Computed values

According to DFT-PBEsol, KLiNb₂O₆ (R3) (remark: doubtful: the cell and its end members may not have kept one structure) has an energy of mixing from LiNbO3 and KNbO3 in the R3c structure of 50.75 meV/atom.